First-principles data

Within DFT (LDA), V_Ga⁰ in In5Ga2P2As5 (#44) (28-atom cell, from the pure elements) is found to have a formation energy E_f of 3.46 eV.
Within r2SCAN-L, V_Rh⁰ (5-fold site) in YRh2As2 (#129) (30-atom cell, from the pure elements) (remark: doubtful: it includes the strain energy of another functional's geometry) is found to have a formation energy E_f of 0.67 eV.
V_Cu⁰ (site 3 of 5) in AgCu8Sn3 (#5) (48-atom cell, from the pure elements) was studied in vdW-DF-C09 (remark: doubtful: it includes the strain energy of another functional's geometry), where its formation energy E_f equals 0.40 eV.
V_Sb⁰ (site 2 of 3) in In4Ga2As3Sb3 (#156) (36-atom cell, from the pure elements) was studied in DFT (r2SCAN) (remark: doubtful), where its formation energy E_f equals 2.04 eV.
A neutral B interstitial in SrAu4Sb (F-43m) (24-atom cell, from the pure elements) was studied in DFT (LDA) (remark: doubtful: it includes the strain energy of another functional's geometry), where its formation energy E_f equals 1.09 eV.
Within PET-OMat-S (machine-learned potential), a neutral Ni vacancy in TaCo2Ni (P4/mmm) (32-atom cell, from the pure elements) is found to have a formation energy E_f of 2.24 eV.
Zn_i⁰ in ScNiZn3 (#221) (30-atom cell, from the pure elements) was studied in DFT (LDA) (remark: doubtful: it includes the strain energy of another functional's geometry), where its formation energy E_f equals 0.56 eV.
Within DFT (r2SCAN), V_N⁰ (next to 1 Al and 3 Ga) in ordered Al0.5Ga0.5N (#156) (32-atom cell, from the pure elements) is found to have a formation energy E_f of 4.45 eV.